Calculations on Al2Mo2Ti in P4/mbm, No. 127 with r2SCAN+SOC yield a volume of 15.5 Å³/atom.
With rMS-RPBEl, we obtain for Zr at the La position (Zr(La)) in PbLaO2Cl in P21/m, No. 11 (1 in every 6 substituted) (remark: doubtful: it includes the strain energy of another functional's geometry) a substitution energy of 2.31 eV.
Calculations on the (110) face of CuCo4Sc5 in P4/mmm, No. 123 (thickness t = 8.7 Å) with DFT-PBEsol yield a density of states within about 0.2 eV of the Fermi level of 0.898 states/eV per atom.
Calculations on Be3Zn3SiGe5As12 in C2 with PET-MAD-S 1.6 (machine-learned potential) yield a transverse speed of sound in a polycrystal of 3.034 km/s and an elastic Debye temperature of 362.0 K.
With DFT-PBEsol, we obtain for Sn at the Ga position (Sn(Ga)) in Al5Ga in P-6m2, No. 187 (1 in every 4 substituted) a density of states within about 0.4 eV of the Fermi level of 0.411 states/eV per atom.
With MACE-MPA-0 (machine-learned potential), we obtain for Sc5SbAs3S in Imm2, No. 44 an energy of formation of -1.37 eV/atom.
With r2SCAN+D3(BJ), we obtain for a neutral F vacancy (V(F)) (site 1 of 6) in Ag3SbF12 in P-1, No. 2 (simulation box of 32 atoms) a net spin moment of the cell of 1 μB and a largest spin moment on one atom of 0.498 μB.
Calculations on the (101) face of Mo2Ta5 in I4/mmm, No. 139 (thickness t = 9.6 Å) with r2SCAN+SOC yield a density of states within about 0.2 eV of the Fermi level of 0.823 states/eV per atom.
Calculations on Sn at the Sb position (Sn(Sb)) in Ba3SbO6 in R-3, No. 148 (1 in every 4 substituted) with r2SCAN-L yield a density of states within about 0.4 eV of the Fermi level of 0.928 states/eV per atom.
Calculations on Au2Nb5Zr in P-4m2, No. 115 with MACE-MPA-0 (machine-learned potential) yield a bulk modulus of 154 GPa.
Calculations on the (001) surface of LaZr2Sn in Cmcm (4.4 Å film) with AM05 yield a density of states within about 0.2 eV of the Fermi level of 1.025 states/eV per atom.
Calculations on Te at the As position (Te(As)) (site 1 of 2) in ordered Ga0.5Al0.5P0.25As0.75 in Fmm2, No. 42 (1 in every 12 substituted) with TM (remark: doubtful: it includes the strain energy of another functional's geometry) yield a substitution energy of 1.09 eV.
With DFT-HSE06, we obtain for GaIr3Hf3Ge2 in P-62m, No. 189 a density of states within about 0.2 eV of the Fermi level of 0.279 states/eV per atom.
With SCAN, we obtain for the (11-20) face of PbHgO3 in R-3, No. 148 (thickness t = 11.6 Å) an electron affinity of 6.57 eV.
With rev-vdW-DF2, we obtain for Pt2VS3Se3 in Cm, No. 8 an energy of formation of -0.51 eV/atom.
With SCAN+rVV10, we obtain for Er at the Ti position (Er(Ti)) in β-AuTi3 (1 in every 24 substituted) (remark: doubtful: the cells may be in different spin or electronic states, so their differences needn't come from the stated change) a density of states within about 0.4 eV of the Fermi level of 0.885 states/eV per atom.
With WC, we obtain for the (010) face of Ba4TeI4 in C2/m, No. 12 (thickness t = 9.7 Å) a calculated band gap of 0.00 eV.
With optB88-vdW, we obtain for Cd at the Ca position (Cd(Ca)) in Pd4MgCa2Sb3 in P-4m2, No. 115 (1 in every 8 substituted) a density of states within about 0.4 eV of the Fermi level of 0.496 states/eV per atom.
With rVV10, we obtain for Nb at the Sn position (Nb(Sn)) (site 2 of 3) in Sn3HfS8 in Pm, No. 6 (1 in every 6 substituted) (remark: doubtful) a net spin moment of the cell of 0.333 μB and a largest spin moment on one atom of 0.133 μB.
Calculations on Zn at the Ir position (Zn(Ir)) in In3AgIr2Y3 in P31m, No. 157 (1 in every 6 substituted) with DFT-HSE06 (remark: doubtful: it includes the strain energy of another functional's geometry) yield a substitution energy of 0.38 eV.
With DFT-r2SCAN, we obtain for a neutral Ti-on-Cu antisite defect (Ti(Cu)) in CuRu2Ti3 in P4/mmm, No. 123 (simulation box of 24 atoms) a mean outward shift of the defect site's first shell of neighbours of 0.023 Å and a largest shift of a host atom of 0.027 Å.
Calculations on Y3Cu7Zn2 in C2/m with DFT-HSE06 yield a density of states within about 0.4 eV of the Fermi level of 0.455 states/eV per atom.
With DFT-HSE06, we obtain for the (110) face of Sn2Au2PdSb2 in C2/m, No. 12 (thickness t = 7.9 Å) a density of states within about 0.2 eV of the Fermi level of 0.261 states/eV per atom.
With r2SCAN+SOC, we obtain for the (100) face of Y4SiSe3 in I4/mmm, No. 139 (thickness t = 8.6 Å) (remark: doubtful: it includes the strain energy of another functional's geometry) a surface energy of 0.65 J/m2.